DFT results

* Cu(111) (clean surface), bis(acetylacetonato)dioxomolybdenum adsorbed, 1.48 nm² cell: r2SCAN+rVV10 nearest-neighbour distance from the molecule's O to surface Cu 1.98 Å, max. Δd/d_0 of the molecule's Mo-O bonds on adsorption 14 %, net QTAIM (Bader) charge of the adsorbed species -0.75 e